{"formula": "WAl2As4", "sg": "#1", "xc": "r2SCAN+rVV10", "volumetric mass density [g/cm³]": 6.20, "energy relative to competing phases [meV per atom]": 104, "cohesive energy (E_coh) [eV/atom]": 4.30, "total density of states (TDOS) at EF [per eV per atom]": 0.19}
{"formula": "VCoRuSi", "sg": "P4/nmm", "xc": "r2SCAN", "volumetric mass density [g/cm³]": 8.22, "energy relative to competing phases [meV per atom]": 17, "cohesive energy (E_coh) [eV/atom]": 5.63, "total density of states (TDOS) at EF [per eV per atom]": 0.49}
{"formula": "SrTe", "sg": "P4/nmm", "xc": "r2SCAN+rVV10", "net magnetic moment μ [μB/atom]": 0.00}
{"formula": "Li2Zn3P2H2", "sg": "P3m1", "xc": "r2SCAN", "enthalpy of formation [eV/atom]": -0.40}
{"formula": "CaAl4As4S", "sg": "#156", "xc": "r2SCAN", "enthalpy of formation [eV/atom]": -0.94}
{"formula": "CuCoF3", "sg": "#2", "xc": "r2SCAN+U", "theoretical band gap Eg [eV]": 0.00}
{"formula": "CaPbTe2", "sg": "#166", "case": "spin-paired calculation", "xc": "r2SCAN+rVV10", "G-modulus [GPa]": 25.5, "E [GPa]": 63.8}
{"formula": "Mg3(BO3)(CO3)(OH)", "sg": "#2", "xc": "HSE06", "net magnetic moment μ [μB/atom]": 0.00}